Computed values

## 4H-silicon carbide, Be dopant on a Si site, 4H polytype, charge -1, spin 1/2, on the hexagonal site of Si, about Cs symmetry, nucleus: Si with 4 C at 1.86 to 1.90 Å, 1.86 Å from the atom with the most spin
r2SCAN on HSE06 geometries results
remark: the isotropic part lacks core polarization
Si-29 contact hyperfine constant: 24.1 MHz
²⁹Si anisotropic HFCC A_aniso (A∥ = A_iso + 2A_aniso): 0.51 MHz